First-principles data

CuHfPdSi$_2$ (I$\bar{4}$m2) was studied in PBEsol, where its bulk modulus equals 174 GPa.
MgNiZn (Imma) was studied in PET-OMat-S (machine-learned potential), where its bulk modulus equals 93 GPa.